gas-phase reaction Al(N(CH3)2)2(hfac) → Al(N(CH3)2)2 + hfac, hfac: hexafluoroacetylacetonate
functional: a collision-limit estimate on ωB97M-V//PBE0-D3(BJ) with Lindemann falloff
remark: not checked against measurements
common logarithm of an upper bound to k in s⁻¹ at 300 °C, N2 bath gas at 100 Pa: -31.1

reduced-density amorphous InGaZnO4 (ρ = 4.75 g cm⁻³), O atom (bonded to 1 In, 1 Ga and 1 Zn; 3.02 Å from the defect) at an O vacancy (charge +2; the missing O was bonded to 1 In and 2 Ga; nearest metals In at 2.5 Å, Ga at 2.6 Å, Ga at 2.8 Å, Zn at 3.3 Å and Zn at 3.3 Å)
functional: r2SCAN
remark: such values missed their lab check; a learned potential made the glass
C_Q(¹⁷O): 4.85 MHz
asymmetry η_Q of the quadrupole coupling tensor: 0.51

cubic Ir3Sn7 [Im-3m, cubic]
functional: r2SCAN
a: 9.429 Å
experiment: a = 9.36 Å (cubic, X-ray diffraction)

Ti-doped antipolar orthorhombic Pbca ZrO2 with 6.25% of the cation sites occupied by Ti, in-plane cell vectors of the polar phase's (001) plane scaled by -2% biaxial strain, own orientation of lowest energy, one special quasi-random Zr30Ti2O64 cell
functional: r2SCAN+rVV10
effective number of nearest neighbors of Ti: 6.3
mean Ti bond length: 2.043 Å
effective number of nearest neighbors of Zr: 6.8
mean Zr bond length: 2.148 Å
effective number of nearest neighbors of O: 3.4
mean O bond length: 2.137 Å

bulk solid phase of ScF3 [Pm-3m], etch reaction ScF3(s) + 2 PMe3(g) → ScF3(PMe3)2(g)
functional: RPBE//r2SCAN+rVV10
remark: only r2SCAN+rVV10 has a lab check's verdict
total reaction energy per atom removed: 0.93 eV

gaseous AsH2(OMe), name: methoxyarsine
functional: B2GP-PLYP-D3(BJ)//ωB97X-D3(BJ)
remark: not checked against measurements
ionisation energy (vertical): 10.22 eV
IE_ad: 9.09 eV

layered hexagonal ZnO alloyed with Mg (50% of the cation sublattice), flat layers imposed, wz (0001) in-plane lattice, ε_∥ = -3%, 1 SQS, Zn24Mg24O48
functional: LDA
remark: not checked against measurements
relative energy with respect to the wurtzite film: 368.8 meV per formula unit

α-cristobalite SiO2(101) with 4.9 single silanols per nm², etch step (*O)3SiF + H2(g) → (*O)2SiHF + *OH (H2 breaking the Si-O back bond), 1.63 nm² cell
functional: HSE06-D3(BJ)//r2SCAN+rVV10
calculated E_gap (thin slab, incl. surface states, before reaction): 7.75 eV
E_HOMO − E_vac of the slab before reaction: -9.15 eV
lowest unoccupied level of the slab relative to the vacuum level before reaction: -1.40 eV
calculated thin-slab bandgap (transition state, surface states included): 7.75 eV
calculated electronic gap of the thin slab model with surface-bound products, counting surface states: 7.69 eV

hydroxylated cubic bixbyite In2O3(111) with 3.4 bridging OH groups per nm², reaction O-H* + O-ZnEt* → (O)2Zn* + C2H6 (later ligand exchange; following O-H* + ZnEt2 → O-ZnEt* + C2H6; the grafted Zn is bonded to one O and one OH of the surface), surface supercell of 1.78 nm²
functional: ωB97M-V//r2SCAN+rVV10
remark: r2SCAN+rVV10 missed its lab check on barriers; may be largely strain; the saddle covers only part of the step
forward reaction barrier, E_a,fwd: 1.76 eV
reverse reaction barrier relative to the adsorbed product state: 0.65 eV

gas-phase reaction GaEt3(CO) → GaEt3 + CO
functional: PBE0-D3(BJ)
remark: this method missed its lab check
bond dissociation enthalpy (BDE) at 298 K: 21.7 kJ mol⁻¹
ΔrS(298 K, 1 bar): 128 J/(mol K)

D022-TiGa3, (001) single crystal, in-plane transport perpendicular to [100], fully diffuse surface scattering (p = 0)
functional: r2SCAN + a Boltzmann size-effect model
remark: not checked against measurements; its bulk resistivity comes from a calculation that missed its lab check
ρ(295 K) of a square wire, w = h = 5 nm: 45.0 micro-ohm cm
ρ(295 K) of a square wire, w = h = 10 nm: 27.9 micro-ohm cm
ρ(295 K) of a square wire, w = h = 20 nm: 19.2 micro-ohm cm

Ru [Fm-3m], Zr on Ru's site at the intrinsic stacking fault on (111)
functional: r2SCAN (VASP)
relaxation volume far from the fault: 7.8 Å3

gas-phase reaction AlMeCl2(NH2Me) → AlMeCl2 + MeNH2
functional: ωB97M(2)//PBE0-D3(BJ)
remark: this method missed its lab check
bond dissociation enthalpy (BDE) at 298 K: 149.2 kJ mol⁻¹

interstitial O at the 180° domain wall on (010) in polar orthorhombic (Pca21) HfO2, Pbca-type wall (tetragonal X_2⁻ mode changes sign, polar layers in register), net charge -2, defect at fractional position (0, 0, 0.5) of the nonpolar parent, wall area 53 Å² per defect
functional: LDA on r2SCAN+rVV10 geometries
remark: not checked against measurements; the defect partly reverses its neighbours; the defect changes its form as the wall passes; a layer can be half reversed, so the wall's places are only nominal; the extra O can hold its layer partly reversed; uncorrected for its images' field, which can attract the wall
binding energy between defect and domain wall, E_b > 0 for attraction: 0.017 eV

SbBr3 on clean Cu(111), molecular adsorption, coverage 1.14 nm⁻²
functional: r2SCAN+rVV10
remark: at best metastable, as a reacted form is lower in r2SCAN+rVV10
shortest bond length between an Br atom of the adsorbate and an Cu atom of the surface: 2.54 Å
largest change in bromine-antimony bond length on adsorption: 0.128 Å

wz-GaN with a cation-site Y concentration of 16.7%, zero pressure, one Ga40Y8N48 SQS
functional: PBEsol
remark: not checked against measurements
kt2 (electromechanical coupling): 5.5 %